First-principles data

crystal & symmetry & case & theory & computed band gap E$_g$ [eV] \\
\hline
Cu$_6$MoO$_8$ & Pm-3, no. 200 & [110] axis strained uniaxially by -2.4% & PBEsol & 0.00 \\
In$_4$SnSb$_2$Se & Aem2, no. 39 & - & PBEsol & 0.00 \\